Simulation summary

| compound | space group | case | functional | remark | result |
|---|---|---|---|---|---|
| ordered Hg₀.₇₅Zn₀.₂₅S₀.₅Se₀.₅ | Pmm2 | bromine substitutional on selenium, site fraction 1/8 | hybrid DFT (HSE06) | doubtful: it includes the strain energy of another functional's geometry | substitution energy 0.41 eV |
| LiCe2O3H | Immm | (100) surface, 6.9 Å film | hybrid DFT (HSE06) | - | net magnetic moment 0.29 μB/atom |
| Sr₃Rh₄Bi₄ | I4̄2m | copper substitutional on rhodium, site fraction 1/12 | DFT (r2SCAN) | - | lattice constant a 8.310 Å; lattice constant c 8.315 Å; mean distance from the doped site to its 7 nearest neighbours 2.759 Å; change in volume per atom -0.116 % |
| Zr₃Ag₃S₈ | R3̄m | lithium substitutional on silver (6-fold site), site fraction 1/6 | DFT (r2SCAN) | - | substitution energy -2.29 eV |
| SrCa2Mg2Ga2 | R-3m | (11-20) surface, 9.7 Å film | r2SCAN+SOC | doubtful: it includes the strain energy of another functional's geometry | surface energy 0.78 J/m2 |
| ScNi₄Au | F4̄3m | - | DFT (LDA) | doubtful: it includes the strain energy of another functional's geometry | formation energy -0.43 eV/atom |
| MgLa2Zn3Ga4 | C222 | Sn substituting for Ga (site 2 of 3), 1 in 12 | hybrid DFT (HSE06) | - | substitution energy 0.17 eV |
| La2Ir3PtSn4 | P-4m2 | neutral La vacancy, 30-atom cell | rev-vdW-DF2 | - | density of states within about 0.4 eV of the Fermi level 0.674 states/eV per atom |
| ZnGa₂SiAs₄ | I4̄2m | cadmium substitutional on gallium, site fraction 1/10 | DFT (r2SCAN) | - | lattice constant a 5.657 Å; lattice constant c 11.16 Å; mean distance from the doped site to its 4 nearest neighbours 2.584 Å; change in volume per atom 0.992 % |
| Sr₂CaO₃ | P3̄m1 | (101̄0) facet, slab thickness = 12.3 Å | hybrid DFT (HSE06) | - | mean distance to the nearest neighbour 2.337 Å; distance between the film's outermost nuclei 11.00 Å; shortest distance between two atoms 2.162 Å |
| ordered In₀.₅Al₀.₅As₀.₅Sb₀.₅ | R3m | (112̄0) facet, slab thickness = 8.6 Å | DFT (r2SCAN) | - | surface energy 0.51 J/m2 |
| Rb₂RhF₆ | P3̄m1 | (112̄0) facet, slab thickness = 5.9 Å | r2SCAN+D3(BJ) | - | net magnetic moment 0.11 μB/atom |